DFT results

Compound  Symmetry  Functional  Remark  Calculated E<sub>g</sub> sampled on the k-grid (possibly larger than the full-zone gap, set to 0 when less than 0.1 eV) [eV]
double perovskite Ba<sub>2</sub>NiMoO<sub>6</sub>  -  r²SCAN  -  2.39
monoclinic V<sub>2</sub>RuFe<sub>3</sub>P<sub>12</sub>  P2/m, #10  GGA-PBE  -  0.00
Gd4ZrIn6Al9  R-3m  PBE+U  -  0.00
Cd2Fe2O5  Cc  r²SCAN  -  1.31
orthorhombic Sc<sub>4</sub>Mn<sub>2</sub>Ni<sub>2</sub>Ge<sub>3</sub>  Cmcm, #63  GGA-PBE  -  0.00
orthorhombic Rb<sub>2</sub>VW<sub>5</sub>O<sub>18</sub>  Cmmm, #65  PBE+U  -  0.60
orthorhombic BaMn<sub>4</sub>InO<sub>7</sub>  Cmc2<sub>1</sub>, #36  r²SCAN  -  0.00
SrNiAs  P213  GGA-PBE  -  0.00
Na2V3O8  P4bm  PBE+U  -  1.99
orthorhombic Sr<sub>2</sub>CaMn<sub>4</sub>O<sub>8</sub>  Cmmm, #65  r²SCAN  -  0.00
Li2NiAs2O7  Imma  r²SCAN  -  1.33
orthorhombic Y<sub>3</sub>FeAs<sub>3</sub>  Cmce, #64  GGA-PBE  -  0.00
orthorhombic LaFe<sub>10</sub>Ga<sub>3</sub>  Fmm2, #42  GGA-PBE  -  0.00
rhombohedral CaNi<sub>2</sub>B<sub>2</sub>O<sub>7</sub>  R-3c, #167  PBE+U  -  1.48
VPb<sub>2</sub>NdO<sub>6</sub>  C2/c, #15  r²SCAN  4f levels left out  1.25
monoclinic Ca<sub>2</sub>CrOF<sub>6</sub>  Cc, #9  r²SCAN  -  0.54
rhombohedral Cr<sub>6</sub>WO<sub>12</sub>  R-3, #148  r²SCAN  -  0.66
monoclinic Rb<sub>4</sub>V<sub>2</sub>O<sub>5</sub>  P2<sub>1</sub>/c, #14  PBE+U  -  0.98
orthorhombic Ni<sub>2</sub>TlGaO<sub>5</sub>  Cmcm, #63  PBE+U  -  0.50
orthorhombic NaPtFeO<sub>3</sub>  Fddd, #70  PBE+U  -  0.00
orthorhombic Sr<sub>2</sub>SmCrTe<sub>5</sub>  Cmc2<sub>1</sub>, #36  GGA-PBE  4f levels left out  0.00
hexagonal GdMn<sub>6</sub>GaGe<sub>5</sub>  P6mm, #183  PBE+U  -  0.00
triclinic KMnW<sub>2</sub>O<sub>8</sub>  P-1, #2  r²SCAN  -  1.34
TaNbCo4  P-3m1  GGA-PBE  -  0.00